Computed values

Hf5TiN6 [P2/m]; vdW-DF-cx; density of states within about 0.4 eV of the Fermi level 0.316 states/eV per atom
orthorhombic MoGe2; DFT-LDA; density of states within about 0.4 eV of the Fermi level 0.141 states/eV per atom
MnWO4 [No. 65], FM ordering; WC; density of states within about 0.4 eV of the Fermi level 0.401 states/eV per atom; spin polarisation near the Fermi level 16.43 %; largest spin moment on one atom 3.535 μB; vs experiment: MnWO4 (P2/c): ordered moment 4.42 μB (for Mn)
Sn4PtTe10 [No. 164], under an applied pressure of 4 GPa; r²SCAN; density of states within about 0.4 eV of the Fermi level 0.448 states/eV per atom
NbSiC2 [P3m1], at 8 GPa; GGA-PBE (remark: doubtful: the average over energy may be far from the value at the Fermi level itself, and can even change the other way); density of states within about 0.4 eV of the Fermi level 0.258 states/eV per atom
Fe2CoNiB4 [No. 6]; GGA-PBEsol; density of states within about 0.4 eV of the Fermi level 0.565 states/eV per atom; spin polarisation near the Fermi level -34.44 %; largest spin moment on one atom 0.778 μB
TiNb2Mo3Co7 [No. 160]; GGA-PBE; density of states within about 0.4 eV of the Fermi level 1.300 states/eV per atom; spin polarisation near the Fermi level -4.87 %; largest spin moment on one atom 1.087 μB
Ta3VC2 [No. 194]; AM05; density of states within about 0.4 eV of the Fermi level 0.748 states/eV per atom; largest spin moment on one atom 0.000 μB